Calculated properties

With r2SCAN, we obtain for the (1 1 0) surface plane of orthorhombic Hf3O3N2 (Cmcm) a VBM depth below vacuum of 5.57 eV.
Calculations on the (0 0 1) surface plane of tetragonal ZrRa2S4 (I4/mmm) with r2SCAN yield a VBM depth below vacuum of 4.46 eV.
With r2SCAN, we obtain for the (0 1 0) surface plane of orthorhombic InMg2SbN4 (Pmn21) a VBM depth below vacuum of 5.11 eV.
With r2SCAN, we obtain for the (110) surface of chalcopyrite LiInSe2 (I-42d) a VBM depth below vacuum of 6.22 eV.
With r2SCAN, we obtain for the (3 1 0) surface plane of orthorhombic Bi2GeO5 (Cmc21) a VBM depth below vacuum of 6.40 eV.
Calculations on the (0001) surface plane of rhombohedral Y2S3 (R-3m) with r2SCAN+rVV10 yield a VBM depth below vacuum of 7.39 eV.
With r2SCAN, we obtain for the (1 1 -1) surface plane of monoclinic BiLuO4 (P2/c) a VBM depth below vacuum of 6.17 eV.
Calculations on the (1 0 0) surface plane of xenotime ErPO4 with r2SCAN (remark: 4f levels left out) yield a VBM depth below vacuum of 7.63 eV.
With r2SCAN, we obtain for the (1 1 0) surface plane of triclinic WLiNa3O5 (P-1) a VBM depth below vacuum of 5.20 eV.
With r2SCAN+rVV10, we obtain for the (10-11) surface plane of trigonal Ag2BaS2 (P-3m1) a VBM depth below vacuum of 4.17 eV.
With r2SCAN+rVV10, we obtain for the (2 1 0) surface plane of tetragonal ordered InAs0.2P0.8 (I-4) a VBM depth below vacuum of 5.35 eV.
With r2SCAN+rVV10, we obtain for the (11-20) surface plane of rhombohedral Al4CdAs4Se (R3m) a VBM depth below vacuum of 5.68 eV.
Calculations on the (1 0 0) surface plane of orthorhombic Mn2YO5 (Pbam) with r2SCAN yield a VBM depth below vacuum of 5.12 eV.
Calculations on the (1 0 0) surface plane of monoclinic NaSbI4 (C2/m) with r2SCAN+rVV10 yield a VBM depth below vacuum of 6.46 eV.
Calculations on the (01-15) surface of Ba3Tc2O8 (R-3m) with r2SCAN yield a VBM depth below vacuum of 3.66 eV.
With r2SCAN+rVV10, we obtain for the (010) surface of RbCuTe3 (P-1) a VBM depth below vacuum of 4.08 eV.